Calculated properties

Task: estimate the optB88-vdW//r²SCAN+rVV10 result for the reaction Si-H* + MoO2Cl2 → Si-(MoO2Cl2·H)* on Si(100)-(2×1), with one H on each dimer atom (1.18 nm² cell) (remark: r2SCAN+rVV10 missed its lab check on barriers; a lower, reacted state exists).
Answer: activation energy E_a referenced to the adsorbed state 0.69 eV

Task: estimate the r²SCAN+rVV10 result for the reaction O-H* + SiMe2(NMe2)2 → O-SiMe2(NMe2)* + HNMe2 (SiMe2(NMe2)2 = bis(dimethylamino)dimethylsilane) on (0001) surface of β-Si3N4 with 6.0 OH and 6.0 NH groups per square nanometre (cell footprint 1.50 nm²) (remark: this method missed its lab check on barriers; a lower path may exist; the slab has a lower form).
Answer: activation energy E_a referenced to the adsorbed state 0.76 eV and ΔE_TS (vs. separated reactants) -0.22 eV

Task: estimate the HSE06-D3(BJ)//r²SCAN+rVV10 with a CCSD(T) cluster correction result for the etch step (*O)3Si(SH) + HCl(g) → (*O)2SiCl(SH) + *OH (HCl breaking the Si-O back bond) on hydroxylated α-cristobalite SiO2(101) (4.9 OH/nm², single silanols) (computational cell spanning 1.63 nm² in the surface plane) (remark: r2SCAN+rVV10 missed its lab check on barriers).
Answer: forward barrier from the adsorbed state 1.95 eV, transition state energy E_TS referenced to the free reactants 1.52 eV and reverse activation energy 0.47 eV

Q: What does RPBE//r²SCAN+rVV10 give for the reaction SiH2I2 → SiHI2* + H* on bare Cu(111) surface (cell footprint 0.88 nm²) (remark: r2SCAN+rVV10 missed its lab check on barriers; the adsorbed molecule has a nearly broken bond)?
A: The activation energy E_a referenced to the adsorbed state is 1.04 eV.

Q: What does rev-vdW-DF2//r²SCAN+rVV10 give for the reaction C4H4N* + H2 → pyrrole + H* at a full inhibitor layer of pyrrole (bound by pyrrole → C4H4N* + ½ H2; 4.6 per nm²) on bare Mo(110) surface (cell footprint 1.54 nm²) (remark: r2SCAN+rVV10 missed its lab check on layers' densities and losses; a higher saddle may lie on the way)?
A: The activation energy E_a referenced to the adsorbed state is 0.72 eV, the ΔE_TS (vs. separated reactants) is 0.64 eV and the greatest barrier out of a local minimum on the reaction path is 1.32 eV.

Q: What does HSE06-D3(BJ)//r²SCAN+rVV10 give for the ligand transfer F* + Hacac → acac* + HF, which hands acac to a top Hf atom (originally bonded to 5 F and 1 O) on amorphous HfO2 with 6.7 F/nm² (simulation cell with a 1.19 nm² cross-section parallel to the surface) (remark: r2SCAN+rVV10 missed its lab check on barriers; a higher saddle may lie on the way; one patch of a glass that a learned potential made; the barrier may be largely the molecule's release from another site; the saddle may be that of another motion; the surface is metastable, as it has a lower form)?
A: The activation energy E_a, referenced to the adsorbed state is 1.26 eV, the apparent activation barrier relative to the separated reactants is -0.36 eV and the reverse barrier from an intermediate is 0.51 eV.

Q: What does RPBE//r²SCAN+rVV10 give for the reaction GeCl2(g) → GeCl2* (addition to dangling bonds; the Ge atom bridges the two sites) at two bonded surface atoms (bare Ge and bare Ge) on otherwise H-covered Si(110) (1.25 nm² cell) (remark: r2SCAN+rVV10 missed its lab check on barriers; a barrierless path may exist)?
A: The E_a (relative to the adsorbed state) is 0.16 eV, the relative energy of the transition state (zero = separated reactants) is -0.02 eV and the reverse activation energy is 0.05 eV.

Q: What does r²SCAN+rVV10 give for the reaction N-H* + Hf(NMe2)4 → N-Hf(NMe2)3* + HNMe2 (Hf(NMe2)4 = tetrakis(dimethylamido)hafnium) on amorphous Si2N2O with 1.7 NH2, 3.4 OH and 3.4 NH per nm² (1.18 nm² cell) (remark: this method missed its lab check on barriers; crowded by its periodic images; its edge-sharing tetrahedra may be unusually reactive; one patch of a glass that a learned potential made; the adsorbed molecule has a nearly broken bond; the saddle may be that of another motion; the slab has a lower form)?
A: The activation energy E_a referenced to the adsorbed state is 0.41 eV.

Task: estimate the RPBE//r²SCAN+rVV10 result for the reaction Cl* + H* → HCl(g) (recombinative desorption) at the two atoms of one dimer (Ge-Cl and Ge-H) on otherwise clean Ge0.875Sn0.125(001)-(2×1) coherently strained to Ge (−1.9% strain) (cell cross-section 2.56 nm² parallel to the surface) (remark: r2SCAN+rVV10 missed its lab check on barriers; one random arrangement of the alloy).
Answer: activation energy barrier (E_a) 1.40 eV, reverse barrier from the adsorbed products 0.12 eV and energetic span of the reaction path, desorption included (largest rise from any state to a later one) 1.40 eV

Task: estimate the PBE0-D3(BJ) on r²SCAN+rVV10 geometries result for the reaction Ge-S + HF → Ge-F + H-S of one molecule with one Ge-S bond in non-crystalline GeS2 (at the bond site of the lowest-energy saddle point identified) (remark: barely checked against measurements; a learned potential made the glass; probably about 0.2 eV too low, to judge by coupled cluster on molecules; the molecule may have easier ways to react; a higher saddle may lie on the way).
Answer: energy barrier relative to the most stable pre-reaction complex at the bond 0.11 eV

Q: What does r²SCAN+rVV10 give for the reaction MoO2Cl* + H2 → MoHOCl(OH)* on amorphous MoO3 with 4.1 OH per nm² (a model of molybdenum's native oxide), carrying the product of O-H* + MoO2Cl2 → O-MoO2Cl* + HCl (cell footprint 1.46 nm²) (remark: not checked against measurements; one patch of a glass that a learned potential made; the precursor's own reaction is doubtful)?
A: The activation energy E_a referenced to the adsorbed state is 1.46 eV, the ΔE_TS (vs. separated reactants) is 1.42 eV and the energy of the adsorbed products relative to the separated reactants is 0.17 eV.

Q: What does RPBE//r²SCAN+rVV10 give for the reaction PC4H11O3* → PC4H10O2* + HO* at a full inhibitor layer of butylphosphonic acid (bound by BuPO3H2 → PC4H10O3* + ½ H2; 5.4 per nm²) on bare W(110) surface (cell footprint 1.48 nm²) (remark: r2SCAN+rVV10 missed its lab check on layers' densities and losses; an unconfirmed saddle; other bonds change too; the initial surface has a lower form)?
A: The kinetic barrier is 0.91 eV.

Task: estimate the RPBE//r²SCAN+rVV10 result for the reaction aniline → NHPh* + H* (by N-H scission) on bare NiAl(110) (0.92 nm² cell) (remark: r2SCAN+rVV10 missed its lab check on barriers).
Answer: activation energy E_a referenced to the adsorbed state 0.88 eV and ΔE_TS (vs. separated reactants) 0.87 eV

Task: estimate the optB88-vdW//r²SCAN+rVV10 result for the reaction C6H15OSi* + H* → C6H16OSi at a full inhibitor layer of butyl(dimethylamino)dimethylsilane (bound by SiMe2(nBu)(NMe2) + H* → SiC6H15* + C2H7N; 2.7 per nm²) on a-Al2O3 with an OH site density of 7.2 sites/nm² (cell footprint 1.11 nm²) (remark: r2SCAN+rVV10 missed its lab check on layers' densities and losses; one patch of a glass that a learned potential made; the slab has a lower form).
Answer: kinetic barrier 0.36 eV, reaction energy with products adsorbed 0.20 eV, reaction energy ΔE, products fully separated 1.64 eV and desorption energy of the gaseous by-product 1.44 eV

Task: estimate the rev-vdW-DF2//r²SCAN+rVV10 result for the ligand transfer O* + Hacac → O-H* + acac*, which hands acac to a top In atom (originally bonded to 5 O) on In2O3 (bixbyite), (111) surface, no adsorbates (simulation cell with a 1.78 nm² cross-section parallel to the surface) (remark: not checked against measurements).
Answer: activation energy E_a, referenced to the adsorbed state 0.27 eV, apparent activation barrier relative to the separated reactants -0.85 eV, reverse activation energy 0.45 eV and overall barrier height, max(E_j − E_i) for state j after state i 0.27 eV

Q: What does rev-vdW-DF2//r²SCAN+rVV10 give for the reaction HfI4 → HfI3* + I* on bare Pt(111) surface (cell footprint 1.07 nm²) (remark: r2SCAN+rVV10 missed its lab check on barriers; its electronic state is in doubt)?
A: The activation energy E_a referenced to the adsorbed state is 0.10 eV and the ΔE_TS (vs. separated reactants) is -3.63 eV.

Q: What does HSE06-D3(BJ)//r²SCAN+rVV10 give for the reaction SiCl3CH3(g) → SiCl2CH3* + Cl* (dissociative adsorption; SiCl2CH3 goes to the C atom and Cl to the Si atom) at an atom of a step's edge and a top atom bonded to it (bare C and bare Si) on otherwise H-covered 4H-SiC(0001) with bilayer steps (2.62 nm² cell) (remark: r2SCAN+rVV10 missed its lab check on barriers)?
A: The E_a (relative to the adsorbed state) is 0.30 eV, the relative energy of the transition state (zero = separated reactants) is -0.61 eV, the reverse activation energy is 1.71 eV and the overall kinetic barrier (largest cumulative energy climb between any state and a later one) is 0.30 eV.

Task: estimate the RPBE//r²SCAN+rVV10 result for the etch step NF3(g) → 2 F (each on 1 W) + NF (on 1 O) (NF3 breaking its N-F bond) on bare m-WO3(001) surface (simulation cell with a 1.08 nm² cross-section parallel to the surface) (remark: not checked against measurements).
Answer: activation energy E_a, referenced to the adsorbed state 0.81 eV, apparent activation barrier relative to the separated reactants 1.14 eV, reverse activation energy 1.94 eV and overall barrier height, max(E_j − E_i) for state j after state i 1.14 eV

Q: What does HSE06-D3(BJ)//r²SCAN+rVV10 give for the etch step HCl(g) → Cl (on 1 Zr) + H (on 1 O) (HCl splitting its H-Cl bond, starting over Zr and O) on fluorinated monoclinic ZrO2(-111), with 18.0 F per nm² (computational cell spanning 1.33 nm² in the surface plane) (remark: not checked against measurements; a higher saddle may lie on the way; the saddle covers only a later part of the step; the surface is metastable, as it has a lower form)?
A: The forward barrier from the adsorbed state is 0.95 eV, the transition state energy E_TS referenced to the free reactants is 0.56 eV and the E_a,overall (largest value of later-state energy minus earlier-state energy) is 0.95 eV.

Q: What does RPBE//r²SCAN+rVV10 give for the reaction Zn (adatom) + Ga (top layer) → Zn (top layer) + Ga (adatom) (an adatom's exchange into the top layer) on clean GaAs(110) (1.35 nm² cell) (remark: not checked against measurements)?
A: The activation energy barrier (E_a) is 1.09 eV and the reverse activation energy is 0.94 eV.

Task: estimate the RPBE//r²SCAN+rVV10 result for the ligand transfer F* + Si(CH3)4 → CH3* + SiF(CH3)3, which hands CH3 to a top Ga atom (originally bonded to 3 F and 2 O) on fluorinated β-Ga2O3(010) with 11.6 F/nm² (simulation cell with a 1.37 nm² cross-section parallel to the surface) (remark: r2SCAN+rVV10 missed its lab check on barriers; a lower path may exist; the surface is metastable, as it has a lower form).
Answer: activation energy E_a, referenced to the adsorbed state 0.44 eV, apparent activation barrier relative to the separated reactants 0.92 eV and reverse barrier from the adsorbed products 1.36 eV

Task: estimate the r²SCAN+rVV10 result for the reaction Ru(chd)(CO)3 → Ru(chd)(CO)2* + CO* (Ru(chd)(CO)3 = tricarbonyl(1,3-cyclohexadiene)ruthenium) at a full inhibitor layer of acetylacetone (enol) (bound by Hacac → C5H7O2* + ½ H2; 3.4 per nm²) on pristine (100) surface of TiN (cell footprint 1.78 nm²) (remark: not checked against measurements; from a constrained structure, not a true saddle; its electronic state is in doubt).
Answer: activation energy E_a referenced to the adsorbed state 3.19 eV

Task: estimate the RPBE//r²SCAN+rVV10 result for the reaction C2H3O2* + H2O → AcOH + OH* at a full inhibitor layer of acetic acid (bound by AcOH → C2H3O2* + ½ H2; 7.6 per nm²) on bare Ru(0001) surface (cell footprint 1.57 nm²) (remark: r2SCAN+rVV10 missed its lab check on layers' densities and losses; includes a rearrangement of the surface).
Answer: activation energy E_a referenced to the adsorbed state 1.01 eV